Calculated properties

With transition-state theory on PBEsol with r2SCAN+rVV10's prefactor, we obtain for a lone Cu adatom at a B-type step edge on the Cu(111) surface (remark: the same calculation in r2SCAN+rVV10 missed its lab check on barriers) a rate constant k(25 °C) per path for descent of the step by hopping of 1600 s⁻¹, a rate constant k(100 °C) per path for descent of the step by hopping of 110000 s⁻¹, a rate constant k(250 °C) per path for descent of the step by hopping of 1.3e+07 s⁻¹ and a rate constant k(400 °C) per path for descent of the step by hopping of 1.9e+08 s⁻¹.
With transition-state theory on RPBE with r2SCAN+rVV10's prefactor, we obtain for a homoepitaxial Mo adatom at a close-packed step on Mo(110) (remark: the same calculation in r2SCAN+rVV10 missed its lab check on barriers) a rate constant k(25 °C) per path for descent of the step by hopping of 5.7e-13 s⁻¹, a rate constant k(100 °C) per path for descent of the step by hopping of 5e-08 s⁻¹, a rate constant k(250 °C) per path for descent of the step by hopping of 0.021 s⁻¹ and a rate constant k(400 °C) per path for descent of the step by hopping of 28 s⁻¹.
With transition-state theory on r2SCAN+rVV10 with PBEsol's prefactor, we obtain for a lone Al adatom at a square-microfaceted A step on Ru(0001) (remark: this method missed its lab check on barriers; the slab's magnetism may be an artefact) a rate constant k(25 °C) per path for descent of the step by hopping of 3.6e+06 s⁻¹, a rate constant k(100 °C) per path for descent of the step by hopping of 5.8e+07 s⁻¹, a rate constant k(250 °C) per path for descent of the step by hopping of 1.4e+09 s⁻¹ and a rate constant k(400 °C) per path for descent of the step by hopping of 8.1e+09 s⁻¹.